Computed values

crystal & symmetry & system & method & remark & result \\
\hline
rhombohedral GaInZnO$_{4}$ & No. 160 & vacancy on the O sublattice, 1×10^20 uncharged defects per cm³ at O positions with 1 Ga and 3 Zn in the first shell, ordered lattice at 300 K, within the RTA & HSE06 (partly with r2SCAN force constants) + T-matrix and Boltzmann transport & the same calculation in r2SCAN missed its lab check; the real, disordered material conducts heat much less well; a lower structure may have been missed; this charge state may not be the stable one & phonon frequency at 50% thermal conductivity accumulation 1.4 THz; cutoff phonon mean free path for 50% accumulation of κ$_{lat}$ 210 nm \\
amorphous SiO2 with 4.1 OH per nm² & - & tris(dimethylamino)(methyl)silane adsorbed, 1.45 nm² cell & r2SCAN+rVV10 & one patch of a glass that a learned potential made; the slab has a lower form & d(N_ads–H_surf), shortest 1.64 Å; net Bader charge on the adsorbed molecule 0.17 e \\
removal of OH from gaseous WCl$_{2}$(OH) to leave WCl$_{2}$ & - & - & r2SCAN-D4//ωB97X-D3(BJ) & not checked against measurements; a ground state's spin is unsure & bond dissociation energy D_0 4.84 eV \\
NbN & P-6m2 & W migration by the vacancy mechanism, on Nb's site, paired with a vacancy of Nb & PBEsol on r2SCAN geometries & not checked against measurements & solute–vacancy binding enthalpy at 0 K (positive when the pair is bound) 0.12 eV \\
oxidative addition CuCl(g) + HI(g) → CuHClI(g) & - & - & ωB97X-D3(BJ) & a species has a lower, rearranged form; a species is a high-lying triplet, not what would really form & S(products) − S(reactants) at 298 K and 1 bar -106.7 J/(mol K); zero-point energy difference (products minus reactants) 3.9 kJ mol⁻¹ \\
HF on (010)-oriented NiSi with a mixed Ni/Si terminating layer (crystal axes chosen so that b < a < c) & - & - & r2SCAN+rVV10//rev-vdW-DF2 & the same calculation in rev-vdW-DF2 missed its lab check & binding energy to the surface (negative if bound) -0.28 eV \\
CH$_{3}$CH(CH$_{3}$)NCHCNCH(CH$_{3}$)CH$_{3}$ loss from surface-bound Co(CH$_{3}$CH(CH$_{3}$)NCHCNCH(CH$_{3}$)CH$_{3}$), with both fragments remaining adsorbed, on Co/Si-terminated CoSi(100) & - & - & r2SCAN+rVV10//rev-vdW-DF2 & the same calculation in rev-vdW-DF2 missed its lab check; the energy of spin polarization is rev-vdW-DF2's; may be too high, as its change with spin is borrowed; the slab's lower magnetic state isn't used & barrier height from the adsorbed reactant to the transition state 1.45 eV \\
amorphous indium gallium zinc oxide with an atomic ratio of In:Ga:Zn = 4:1:1 & - & In atom (bonded to 5 O; 3.65 Å from the defect) at interstitial H (charge +1; as a hydroxyl; nearest metals In at 2.7 Å, In at 2.7 Å, In at 2.8 Å, In at 3.0 Å and In at 3.1 Å) & r2SCAN meta-GGA & not checked against measurements; a learned potential made the glass; the structure isn't a minimum in HSE06; includes a lasting rearrangement of the glass; without the cell's charged background, about 0.2 eV higher per unit of positive charge; with the core hole its sign may differ & initial-state contribution to the In 1s binding energy shift from the average over In atoms in the defect-free film -0.29 eV; In 1s binding energy shift in the initial-state approximation, relative to the same atom without the defect -0.15 eV \\
clean NiAl(110) & - & surface Ni atom (bonded to 6 Al and 4 Ni, and to I of the adsorbate; level with the adsorbate-free surface's top heavy atom) beside intact adsorbed SiI4, areal coverage of 1.08 per square nanometer & r2SCAN on r2SCAN+rVV10 geometries & at best metastable, as a reacted form is lower & Ni Bader charge (ground state) -1.40 e; net Bader charge of the core-ionized nickel atom, core-hole charge included -0.59 e \\
clean (110) surface of molybdenum & - & reaction MoO2Cl2 → MoO2Cl2* (between the inhibitors) at a full inhibitor layer of butylamine (bound by BuNH2 → C4H10N* + ½ H2; 5.9 per nm²), surface cell area 1.54 nm², p = 10 Pa & transition-state theory on optB88-vdW//r2SCAN+rVV10 & not checked against measurements; from a constrained structure, not a true saddle; the adsorbed precursor is ionized, so this holds only at about one per cell; the inhibitors move aside, over an unknown barrier; the top may be a constrained point on the way into the layer; with estimated vibrations & log10 of the forward rate constant from the adsorbed state (s⁻¹) at 400 °C -5.2 \\
orthorhombic RhSi & No. 62 & random vacancies on the Rh sublattice, mean over directions with stationary atoms, defect-to-lattice-site ratio 12.0:100, or 24% of the rhodium positions & r2SCAN + Kubo-Greenwood on PBEsol geometries & not checked against measurements; the true value may be far higher, owing to localization; the host has few or slow carriers, so it may be off severalfold & residual (zero-temperature) resistivity 357 μΩ-cm; ρ$_{res}$/c (c = defect concentration) 30 μΩ cm per % of sites \\
Ti vacancy (V_Ti) in amorphous Ti$_{38}$B$_{25}$N$_{37}$ & - & mean of the per-site values & PBEsol on r2SCAN geometries & not checked against measurements; a learned potential made the glass; sites were chosen for an easy hop of the host's atom & vacancy migration energy by exchange with an adjacent Ti atom 1.24 eV \\
initially bare W(110), after adsorbing 28.3 H per nm² & - & 0.85 nm² cell & r2SCAN+rVV10 & this method missed its lab check on level shifts & electronic work function 4.43 eV; change in work function from the unmodified surface -0.50 eV \\
B at the Cu/TiN coincidence phase boundary with (111) planes facing each other and N-terminated TiN & - & area per solute 0.66 nm², supercell with 4:3 surface cells, rotation angle 30°, in-plane strains in TiN of -2.4% and -2.4% & RPBE & not checked against measurements; an idealized interface, with no sites tried inside the TiN & min E$_{seg}$ vs. interstitial solute in bulk Cu (E$_{seg}$ < 0: segregation favored) -1.46 eV \\
clean (0001) surface of ruthenium & - & reaction Ti(NMe2)4 → Ti(NMe2)3* + NMe2* (Ti(NMe2)4 = tetrakis(dimethylamido)titanium) at a full inhibitor layer of bis(dimethylamino)dimethylsilane (bound by SiMe2(NMe2)2 → SiC6H17N2* + ½ H2; 1.9 per nm²), less one molecule per cell,, supercell area of 1.57 nm² & r2SCAN+rVV10 & not checked against measurements; the inhibitors move aside, over an unknown barrier; the top may be a constrained point on the way into the layer & transition-state energy relative to the separated reactants -0.41 eV; transition-state energy difference between the inhibited and uninhibited surfaces (inhibited − uninhibited, each at its best site) 2.58 eV \\
fluorite-type CoSi2 & Fm-3m & Li on Co's site & GGA-PBEsol & not checked against measurements & triply degenerate eigenvalue of the elastic dipole tensor (> 0 for dilatation of the crystal) 4.1 eV \\